Computed values

When the loss of one H atom from adsorbed CH3CH(CH3)CH2CH(CH3)CH3 to the Ru(10-15) surface, leaving CH3CH(CH3)CH2C(CH3)CH3* and H* is calculated with rev-vdW-DF2, the length of the breaking C-H bond in the transition state is 1.43 angstrom, the TS imaginary mode frequency with a frozen slab (absolute value) is 678 cm^-1, the q_Bader(ads) at the TS is -0.02 e and the zero-point energy contribution to the forward activation barrier is -0.17 eV.